compound & symmetry & theory & result \\
\hline
Sn$_{7}$S$_{5}$Se$_{2}$ & C2/m, #12 & r2SCAN meta-GGA & density 5.389 g/cm³; mean distance to the nearest neighbour 2.916 Å; lattice constant a 18.10 Å; lattice constant b 4.155 Å; lattice constant c 10.16 Å; β of the conventional cell 112.0 ° \\
Nb3Co2Mo2 & R-3m & r2SCAN meta-GGA & density 9.101 g/cm³; mean distance to the nearest neighbour 2.665 Å; lattice constant a 4.459 Å; lattice constant c 18.71 Å; mean distance from the Co site to its 14 nearest neighbours 2.891 Å \\